First-principles data

Hf$_3$TiC$_4$ [R$\bar{3}$m, No. 166], (11$\bar{2}$0) surface plane, 6.4 Å slab by SevenNet-l3i5 (machine-learned potential) → surface energy 3.06 J/m2
InGa2Al2Sb5 [R3m], (11-20) surface, 8.8 Å film by LDA (remark: doubtful: it includes the strain energy of another functional's geometry) → surface energy 0.61 J/m2
MgSiO$_3$ perovskite, (100) surface plane, 7.4 Å slab by PET-MAD-S 1.6 (machine-learned potential) → surface energy 1.59 J/m2
WNbO$_4$ [Cmmm, No. 65], (010) surface plane, 3.5 Å slab by r2SCAN → surface energy 1.45 J/m2